Calculated properties

| crystal | space group | system | method | remark | relaxed interlayer distance between layers 1 and 2 from the top [Å] | relaxed interlayer distance between layers 2 and 3 from the top [Å] | relaxed interlayer distance between layers 3 and 4 from the top [Å] |
|---|---|---|---|---|---|---|---|
| tungsten disilicide (WSi$_{2}$) | I4/mmm, no. 139 | freestanding (110) thin film (t = 2.27 nm), 10 monolayers | r²SCAN | - | 2.248 | 2.276 | 2.271 |
| rhodium (Rh) | Fm$\bar{3}$m, no. 225 | freestanding (110) thin film (t = 0.67 nm), 5 atomic layers thick, top surface covered by an ordered oxygen overlayer at 9.8 atoms nm⁻² | r²SCAN | magnetic here, unlike the bulk, perhaps spuriously | 1.298 | 1.416 | 1.295 |
| cobalt disilicide (CoSi$_{2}$) | Fm$\bar{3}$m, no. 225 | freestanding (111) thin film (t = 0.82 nm), 8-layer slab, Si-terminated on both sides, outermost Si–Si interlayer spacing 1.53 Å before relaxation | r²SCAN | - | 1.447 | 0.834 | 0.890 |
| titanium monosilicide (TiSi) | Pnma, no. 62 | freestanding (100) thin film (t = 1.3 nm), atomic layers: 16, termination: Ti on Si (both surfaces), as-cut outer layer spacing: 0.86 Å | r²SCAN | - | 0.322 | 0.774 | 0.841 |